Calculated properties

Within PBEsol, Sn3Ge in P-4m2 (remark: doubtful: it includes the strain energy of another functional's geometry) is found to have a ΔH_mix from the Fd-3m end members Ge and Sn of 34.58 meV per atom.